{"formula": "hafnium oxide", "sg": "Pca2_1", "case": "yttrium–yttrium defect pair (Y_Hf–Y_Hf), charge -1, spin 1/2, about C1 symmetry, nucleus: Hf with 7 O at 2.05 to 2.21 Å, 2.15 Å from the atom with the most spin", "xc": "PBEsol on HSE06 geometries", "remark": "this charge is never the stable one; the electron may be partly the host's own; the isotropic part lacks core polarization", "¹⁷⁷Hf Fermi contact hyperfine interaction [MHz]": -15.2, "¹⁷⁷Hf anisotropic hyperfine parameter b (A∥ = a + 2b) [MHz]": 0.43}